DFT results

## tetragonal NiTa2O6 (nickel tantalate) (space group P42/mnm), Ti_Ni defect, sublattice concentration 1/4
HSE06 results
remark: doubtful
computed widest DOS gap near the Fermi level EF: 1.607 eV

## orthorhombic InCa5Si2 (space group Fmmm), neutral In_Si defect, relative to the pure elements, supercell of 32 atoms
r²SCAN results
energy of formation: 0.56 eV

## rhombohedral Ni3Ba (space group R-3m), (10-10)-oriented surface, 11.7 Å slab
r²SCAN results
surface formation energy: 1.44 J/m²

## In4Al3AsSb6 (space group Cm), neutral In vacancy (site 2 of 4), 42-atom cell, from the pure elements
PBEsol results
remark: doubtful
energy of formation: 1.99 eV

## monoclinic PtLa4SeS2 (space group P2/m), I_Se defect, sublattice concentration 1/4
r2SCAN+SOC results
remark: doubtful: it includes the strain energy of another functional's geometry
substitutional energy: 2.02 eV

## Sc6InN7 (space group R-3)
B3LYP results
computed widest DOS gap near the Fermi level EF: 2.146 eV
computed gap between the highest occupied and lowest unoccupied levels: 2.146 eV

## L10 RhV, Ru_V defect, sublattice concentration 1/16
r2SCAN+rVV10 results
remark: doubtful: the cells may be in different spin or electronic states, so their differences needn't come from the stated change
DOS within ~0.4 eV of EF: 0.939 states/eV per atom

## rhombohedral SnPbAg2Cl6 (space group R3)
LDA results
remark: doubtful: it includes the strain energy of another functional's geometry
formation energy from the elements: -0.93 eV atom⁻¹

## monoclinic GaAl3Mg2O8 (space group Cm)
r²SCAN results
hole eff. mass (directional harmonic avg.): 2.418 m_0
max. Γ phonon freq. (computed cell): 766.4 cm^-1
enthalpy of mixing ΔH_mix from the R3m end members MgAl2O4 and MgGa2O4: 13.73 meV/atom

## Ga4SiGeTe2 (space group I-4)
GLLB-SC results
hole eff. mass (directional harmonic avg.): 0.136 m_0

## monoclinic Al5Cu2Co2Ir (space group C2/m), Ga_Al defect (next to 3 Al, 3 Co, 3 Cu and 2 Ir), sublattice concentration 1/15
LDA results
DOS within ~0.4 eV of EF: 0.470 states/eV per atom

## tetragonal Zn3Zr2 (space group P4/mbm)
HSE06 results
DOS within ~0.2 eV of EF: 0.236 states/eV per atom